First-principles data

formula; space group; theory; remark; result
MnInNO; Pmc21; PBEsol+DMFT; not the ground state; "largest long-lived d-shell local moment in the paramagnetic state 4.758 Bohr magnetons; instantaneous d-shell moment (maximum over sites) 4.784 Bohr magnetons"
Rb2KPdCl4F2; C2/m; PBEsol+DMFT; -; "largest long-lived d-shell local moment in the paramagnetic state 0.769 Bohr magnetons; instantaneous d-shell moment (maximum over sites) 1.201 Bohr magnetons"
Mn2Co3RuSn2; Fmmm; PBEsol+DMFT; -; "largest long-lived d-shell local moment in the paramagnetic state 3.654 Bohr magnetons; instantaneous d-shell moment (maximum over sites) 3.791 Bohr magnetons"
RhIr2Al4; R-3m; PBEsol+DMFT; -; "largest long-lived d-shell local moment in the paramagnetic state 0.033 Bohr magnetons; instantaneous d-shell moment (maximum over sites) 1.119 Bohr magnetons; quasiparticle mass renormalisation 1.018"